First-principles data

According to HSE06, interstitial As in ScAl7N8 [Cm] (an ordered alloy) (remark: a lower state may be missing; the guest may have taken a host atom's site; the host's gap may be too narrow; not converged with the cell's size; this method missed its lab check) has a transition level below conduction band (-1/-3) of 0.41 eV.
According to ωB97X-D3(BJ), the pre-reaction complex of the gas-phase ligand exchange Ta(CH3O)5 + Zn(C2H5)2 → Ta(C2H5)(CH3O)4 + Zn(C2H5)(CH3O) (spin multiplicity 1) has a Ta-O distance (bond that the reaction breaks) of 1.91 Å, a Ta-O Mayer bond order (bond that the reaction breaks) of 0.96, a Zn-C distance (bond that the reaction breaks) of 1.98 Å, a Zn-C Mayer bond order (bond that the reaction breaks) of 0.97, a Ta-C distance (bond that the reaction forms) of 3.92 Å and a Ta-C Mayer bond order (bond that the reaction forms) of 0.02.
At the r²SCAN level, an O atom (bonded to 1 Ga and 3 Zn; 3.19 Å from the defect) at an O vacancy holding one H (charge +1; as H on metal; the missing O was bonded to 1 In, 1 Ga and 2 Zn; nearest metals Zn at 1.9 Å, Zn at 2.0 Å, Ga at 2.4 Å, In at 2.4 Å and Zn at 2.9 Å) in amorphous indium gallium zinc oxide with an atomic ratio of In:Ga:Zn = 1:3:6 (remark: such values missed their lab check; a learned potential made the glass) shows a quadrupole coupling C_Q of ¹⁷O of -3.07 MHz and a field-gradient asymmetry η of 0.41.
At the HSE06 ΔSCF on r2SCAN+rVV10 geometries level, a surface C atom (bonded to 3 C, and to Hf of the adsorbate; 0.1 Å above the adsorbate-free surface's top heavy atom) beside the adsorbed product of the step C-H* + Hf(NMe2)4 → C-Hf(NMe2)3* + HNMe2 on fully H-terminated diamond(111), one H per top-layer C (areal coverage of 1.14 per square nanometer) (remark: its lab check passed, but had no case like this; the product may have lower forms) shows a core-level C 1s binding energy (from the vacuum level of the adsorbate-free surface, calibrated to one measured line) of 287.00 eV and a core-level C 1s binding-energy shift (relative to the substrate's own line) of -1.22 eV.
At the HSE06 ΔSCF on r2SCAN+rVV10 geometries level, a B atom (in BCl2; bonded to 2 Cl, and to 2 O of the surface) of the adsorbed product of the step O-H* + BCl3 → O-BCl2* + HCl on hydroxylated monoclinic ZrO2(-111), with 4.5 bridging OH per nm² (coverage 0.75 per nm²) (remark: its lab check passed, but had no case like this; the product may have lower forms) shows a core-level B 1s binding energy (from the vacuum level of the adsorbate-free surface, calibrated to one measured line) of 196.88 eV.
According to HSE06 ΔSCF on r2SCAN+rVV10 geometries, an N atom (bonded to N and C, and to Hf of the surface) of intact adsorbed benzotriazole on fluorinated m-HfO2(-111) slab with 18.3 F atoms per nm² of surface (areal coverage of 0.76 per square nanometer) (remark: not checked against measurements; the surface is metastable, as it has a lower form; a bond of the surface opens) has a core-level N 1s binding-energy shift (relative to N bonded to N and C in gaseous benzotriazole) of 2.01 eV.
At the HSE06 ΔSCF on r2SCAN geometries level, an O atom (neighbours Ga at 1.87 Å (which has 6 O), In at 2.08 Å (6 O), In at 2.12 Å (5 O); 3.84 Å from the defect) at an O vacancy (charge +2; the missing O was bonded to 2 In and 2 Zn; nearest metals In at 1.8 Å, Zn at 2.0 Å, Zn at 2.3 Å, In at 3.0 Å and Ga at 3.3 Å) in amorphous indium gallium zinc oxide with an atomic ratio of In:Ga:Zn = 2:3:1 (remark: not checked against measurements; a learned potential made the glass; without the cell's charged background, about 0.2 eV higher per unit of positive charge) shows a core-level O 1s binding-energy shift (relative to its element's mean in the defect-free film) of -0.73 eV.
At the rev-vdW-DF2 level, the reaction SiH3N(CH3)2* → SiH2N(CH3)2* + H* on Si-terminated IrSi(011) (axes b < a < c) precovered with 2.5 CH2CHCH2 per nm² (1.57 nm² cell) (remark: the layer rearranges into a higher form than its reference, and a lower one may exist) shows a Si-H distance in the transition state (breaking bond) of 1.57 Å, a magnitude of the transition state's imaginary frequency (rigid slab) of 44 cm-1, a net Bader charge on the adsorbate in the transition state of -0.04 e and a zero-point correction to the forward barrier of -0.04 eV.